First-principles data

gaseous CoCp(PMe3), name: (cyclopentadienyl)(trimethylphosphine)cobalt by ωB97M-V//ωB97X-D3(BJ) → change in the cation's energy on relaxing from the neutral's geometry -0.22 eV
gaseous SiF2(NiPr2), name: (diisopropylamido)difluorosilicon by ωB97M-V//ωB97X-D3(BJ) (remark: the ion is at best metastable) → change in the cation's energy on relaxing from the neutral's geometry -1.20 eV
gaseous CoCp(py), name: (cyclopentadienyl)(pyridine)cobalt by ωB97M-V//ωB97X-D3(BJ) → change in the cation's energy on relaxing from the neutral's geometry -0.02 eV
gaseous B(iPr)3, name: triisopropylborane by ωB97M-V//ωB97X-D3(BJ) → change in the cation's energy on relaxing from the neutral's geometry -0.78 eV
gaseous MnCp(C2Me2)(CO), name: (2-butyne)(carbonyl)(cyclopentadienyl)manganese by ωB97M-V//ωB97X-D3(BJ) (remark: a ground state's spin is unsure) → change in the cation's energy on relaxing from the neutral's geometry -0.23 eV
gaseous PdCpH, name: (cyclopentadienyl)hydridopalladium by ωB97M-V//ωB97X-D3(BJ) → change in the cation's energy on relaxing from the neutral's geometry (the cation is rearranged) -1.46 eV, change in the anion's energy on relaxing from the neutral's geometry -0.46 eV